Computed values

HSE06 hybrid DFT run on KNaS (Pnma) finished: calculated bandgap = 3.70 eV
r2SCAN meta-GGA run on FeSi-type PdGa, NM calculation finished: calculated bandgap = 0.00 eV